Compound	Symmetry	Functional	Dimensionless screened Coulomb repulsion μ
WPd2	I4/mmm, tetragonal	a calculation of the electrons' pair interaction (RPA screening on LDA's bands)	0.31